Calculated properties

[r2SCAN meta-GGA] Al on Zn's site with added H near the interface of amorphous Al2O3 on ZnO(11-20), 2.3 Å into the ZnO from interface 1 (remark: one site in one model; shallow levels aren't counted): stable charge across the gap of ZnO = 2 e